Computed values

[DFT (r2SCAN)] MoTaSe3Te, isolated sheet, biaxially strained in plane by +2%: average nearest-neighbour interatomic distance = 2.601 angstrom, geometric thickness (center to center of the outermost atoms) = 3.477 angstrom, minimum first-shell coordination distance d_min of Se = 2.557 angstrom, distance from Se to its farthest first-shell neighbor = 2.611 angstrom
[DFT (PBE)] YSmCuO4 (I4mm), on the lattice of LaSmCuO4: average nearest-neighbour interatomic distance = 2.168 angstrom, average nearest-neighbor distance at the 4-coordinate Y site = 2.280 angstrom
[DFT (PBEsol)] In3GaSe4, sheet, +2% biaxial strain in its plane: average nearest-neighbour interatomic distance = 2.562 angstrom, geometric thickness (center to center of the outermost atoms) = 5.303 angstrom, minimum first-shell coordination distance d_min of In = 2.628 angstrom, distance from In to its farthest first-shell neighbor = 2.761 angstrom
[DFT (PBEsol)] β-NaFeO2-type MgSiN2, in the MnSiN2 lattice: average nearest-neighbour interatomic distance = 1.815 angstrom, average nearest-neighbor distance at the 4-coordinate Mg site = 2.069 angstrom
[DFT (PBE)] SnC2Si9 (P3), +2% biaxial strain in the (0001) plane, other dimensions held: average nearest-neighbour interatomic distance = 2.043 angstrom, minimum first-shell coordination distance d_min of Si = 1.931 angstrom, distance from Si to its farthest first-shell neighbor = 2.441 angstrom
[DFT (PBEsol)] SnNiAg2 (Fm-3m, #225), in the Cu2NiSn lattice: average nearest-neighbour interatomic distance = 2.586 angstrom, average nearest-neighbor distance at the 8-coordinate Ag site = 2.586 angstrom
[DFT (PBEsol)] zinc-blende FeO (F-43m), on the lattice of ZnO: average nearest-neighbour interatomic distance = 1.974 angstrom, average nearest-neighbor distance at the 4-coordinate Fe site = 1.974 angstrom
[DFT (PBE)] WTiO4 (Pmn21), +1.2% shear strain between [010] and [001]: average nearest-neighbour interatomic distance = 1.951 angstrom, minimum first-shell coordination distance d_min of O = 1.896 angstrom, distance from O to its farthest first-shell neighbor = 2.114 angstrom
[DFT-LDA] NbSrO3 (P4/mbm, #127), +1.6% uniaxial deformation along [001], cell otherwise fixed: average nearest-neighbour interatomic distance = 2.138 angstrom, minimum first-shell coordination distance d_min of Nb = 2.004 angstrom, distance from Nb to its farthest first-shell neighbor = 2.037 angstrom
[DFT-LDA] PbCd3Se4 (Cm), +2.4% biaxial strain in the (100) plane, other dimensions held: average nearest-neighbour interatomic distance = 2.659 angstrom, minimum first-shell coordination distance d_min of Cd = 2.597 angstrom, distance from Cd to its farthest first-shell neighbor = 2.806 angstrom
[DFT (r2SCAN)] GeSi3O8 (P-4, #81), under biaxial strain of +1.5% in the (001) plane, other dimensions fixed: average nearest-neighbour interatomic distance = 1.628 angstrom, minimum first-shell coordination distance d_min of O = 1.618 angstrom, distance from O to its farthest first-shell neighbor = 1.731 angstrom
[DFT (PBEsol)] Zn2SeTe (R3m), +2.4% biaxial strain in the (0001) plane, other dimensions held: average nearest-neighbour interatomic distance = 2.531 angstrom, minimum first-shell coordination distance d_min of Te = 2.621 angstrom, distance from Te to its farthest first-shell neighbor = 2.653 angstrom